Simulation summary

| Compound | Space group | Functional | Result |
|---|---|---|---|
| BeNa2GeAs2 | P3m1, trigonal | DFT-r2SCAN | energy spacing of the two uppermost valence bands 0.00 eV |
| scandium cobalt nickel boride ScCo2NiB | P4/mmm, tetragonal | DFT-r2SCAN | DOS(EF) 0.13 per eV per atom |
| Y-Mg-Al compound YMg16Al12 | R3m, rhombohedral | DFT-r2SCAN | average Bader volume per Y atom 18.1 Å^3; average Bader volume per Mg atom 8.5 Å^3; average Bader volume per Al atom 35.4 Å^3 |
| Ca-Mg-Au compound Ca2MgAu | P4/mmm, tetragonal | DFT-r2SCAN | total DOS at the Fermi energy calculated with SOC 0.65 per eV per atom |